Simulation summary

Crystal	System	Functional	Remark	yi at T_sat(1 Torr)
gaseous InAsC12H28 in the saturated vapor over solid In2(C8H18As)2(Et)4 (C8H18As has SMILES CC(C)(C)[As-]C(C)(C)C)	molecular solid, space group: P2/c, formula units per primitive cell: 2	r2SCAN-D4//rev-vdW-DF2	the same calculation in rev-vdW-DF2 missed its lab check on differences between like compounds; melting and decomposition are ignored; this method overstates metal-organics' vapor pressures, on average over tenfold	0.0011
gaseous AlC3Cl2H9OSi in the saturated vapor over solid Al2(OSiMe3)2Cl4	molecular solid, space group: P21/c, formula units per primitive cell: 2	r2SCAN+rVV10//rev-vdW-DF2	the same calculation in rev-vdW-DF2 missed its lab check on differences between like compounds; melting and decomposition are ignored	1.4e-14
gaseous Cu2(C6H6F9O3P)4(O2CCF3)2 in the saturated vapor over solid Cu2(C6H6F9O3P)4(O2CCF3)2 (C6H6F9O3P has SMILES FC(F)(F)COP(OCC(F)(F)F)OCC(F)(F)F)	disordered molecular crystal modeled as ordered, space group P21/c, 2 formula units in the primitive cell	r2SCAN-D4//rev-vdW-DF2	the same calculation in rev-vdW-DF2 missed its lab check on differences between like compounds; melting and decomposition are ignored; this method overstates metal-organics' vapor pressures, on average over tenfold; a very soft mode may overstate the entropy and pressure	0.16
gaseous OsC8H7O2 in the saturated vapor over solid Os2(C5H4Me)2(CO)4	molecular crystal, space group P21/c, Z = 2 in the primitive cell, hypothetical structure based on the Ru analogue	rev-vdW-DF2	this method missed its lab check on differences between like compounds; melting and decomposition are ignored; this method overstates metal-organics' vapor pressures, on average over tenfold; this functional's sublimation energies depend on the pseudopotentials	1.9e-07
gaseous Al2(C6H14NO)2(Me)4 in the saturated vapor over solid Al2(C6H14NO)2(Me)4 (C6H14NO has SMILES CC(C)N([O-])C(C)C)	P1̄ molecular crystal with 1 formula unit in the primitive unit cell	r2SCAN+rVV10//rev-vdW-DF2	the same calculation in rev-vdW-DF2 missed its lab check on differences between like compounds; melting and decomposition are ignored; a very soft mode may overstate the entropy and pressure	1
gaseous In2(C4H11OSi)2(CH2SiMe3)4 in the saturated vapor over solid In2(C4H11OSi)2(CH2SiMe3)4 (C4H11OSi has SMILES C[Si](C)(C)C[O-], CH2SiMe3 has SMILES C[Si](C)(C)[CH2-])	molecular crystal, space group P-1, 2 formula units per primitive cell, hypothetical packing copied from the Ga analogue	PBE0-D4//rev-vdW-DF2	the same calculation in rev-vdW-DF2 missed its lab check on differences between like compounds; melting and decomposition are ignored; this method overstates metal-organics' vapor pressures, on average over tenfold; a very soft mode may overstate the entropy and pressure	1